{"compound": "Mg5S3Se2(010) slab", "space_group": "Cm", "system": "4.1 Å thick layer", "method": "r²SCAN", "electron affinity (EA) [eV]": 2.96}
{"compound": "LiOH", "space_group": "P4/nmm", "system": "2D sheet, 4L", "method": "PBEsol+D3(BJ)", "electron affinity (EA) [eV]": 0.96}
{"compound": "1T-HfSe2", "space_group": "P-3m1", "system": "sheet, 3 layers", "method": "MS2", "electron affinity (EA) [eV]": 5.16}
{"compound": "pyrite-type PdAs2(001) slab", "system": "6.0 Å thick layer", "method": "r²SCAN", "electron affinity (EA) [eV]": 4.89}
{"compound": "Zn4SSe2Te(11-20) slab", "space_group": "P3m1", "system": "8.2 Å thick layer", "method": "r2SCAN+rVV10", "electron affinity (EA) [eV]": 3.54}
{"compound": "4H-GaSe", "system": "2D sheet, 4L", "method": "DFT-LDA", "remark": "doubtful", "electron affinity (EA) [eV]": 4.53, "measured": "GaSe (phase not stated): electron affinity = 3.35 eV"}
{"compound": "SnBiSbTe4", "space_group": "R3m", "system": "2D sheet, 2L", "method": "GGA-PBE", "remark": "doubtful", "electron affinity (EA) [eV]": 4.29}
{"compound": "scandium indium oxide ScInO3", "space_group": "R-3", "system": "(10-11) slab, 13.2 Å thick layer", "method": "r²SCAN", "electron affinity (EA) [eV]": 3.50}
{"compound": "Bi2SbAsSeTe5", "space_group": "Pm", "system": "2D sheet, 1L", "method": "PBE+D3(BJ)", "electron affinity (EA) [eV]": 4.46}
{"compound": "Mg2SSe(11-20) slab", "space_group": "P3m1", "system": "6.2 Å thick layer", "method": "GGA-PBE", "electron affinity (EA) [eV]": 3.14}
{"compound": "indium sulfide InS", "space_group": "P63/mmc", "system": "2D sheet, 3L", "method": "r2SCAN+D4", "electron affinity (EA) [eV]": 4.66}
{"compound": "Ge7C(11-20) slab", "space_group": "P3m1", "system": "7.6 Å thick layer", "method": "r²SCAN", "electron affinity (EA) [eV]": 4.43}
{"compound": "Cs2GeCl6(111) slab", "space_group": "Fm-3m", "system": "11.8 Å thick layer", "method": "revPBE", "electron affinity (EA) [eV]": 4.18}
{"compound": "β-Si3N4", "space_group": "P63/m", "system": "(0001) surface, 4.3 Å film", "method": "RPBE+D3", "electron affinity (EA) [eV]": 4.20, "measured": "Si3N4 (amorphous): electron affinity = 2.1 eV"}
{"compound": "scandium aluminum nitride Sc3AlN4", "space_group": "I4/mmm", "system": "(100) slab, 4.4 Å thick layer", "method": "r²SCAN", "electron affinity (EA) [eV]": 2.25}
{"compound": "2H-ZnSe(10-10) slab", "system": "3.4 Å thick layer", "method": "HSE06@PBE", "electron affinity (EA) [eV]": 3.06, "measured": "ZnSe (cubic, F-43m): electron affinity = 4.09 eV"}
{"compound": "In2CTe(11-20) slab", "space_group": "R3m", "system": "8.0 Å thick layer", "method": "GGA-PBEsol", "electron affinity (EA) [eV]": 4.30}
{"compound": "GaS", "system": "sheet", "method": "GGA-PBEsol", "electron affinity (EA) [eV]": 3.84}
{"compound": "cadmium mercury zinc selenide CdHgZnSe3", "space_group": "P3m1", "system": "(11-20) slab, 6.4 Å thick layer", "method": "GGA-PBEsol", "electron affinity (EA) [eV]": 4.36}
{"compound": "chalcopyrite CuAlS2(110) slab", "system": "7.4 Å thick layer", "method": "GGA-PBEsol", "electron affinity (EA) [eV]": 3.90}
{"compound": "GaAl4P2Sb3(11-20) slab", "space_group": "R3m", "system": "8.3 Å thick layer", "method": "GGA-PBEsol", "electron affinity (EA) [eV]": 4.28}
{"compound": "TlInS2-II(11-20) slab", "system": "3.8 Å thick layer", "method": "GGA-PBEsol", "electron affinity (EA) [eV]": 4.18}
{"compound": "2H-SnS2", "space_group": "P-3m1", "system": "sheet, 2 layers", "method": "r2SCAN+D3(BJ)", "electron affinity (EA) [eV]": 5.18, "measured": "SnS2 (P-3m1): electron affinity = 4.16 eV (single crystal, 300 K, slight surface contamination, possible band bending, XPS and IPES)"}
{"compound": "magnesium zinc oxide Mg4Zn3O7", "space_group": "C2/m", "system": "(100) slab, 9.5 Å thick layer", "method": "revPBE", "electron affinity (EA) [eV]": 2.43}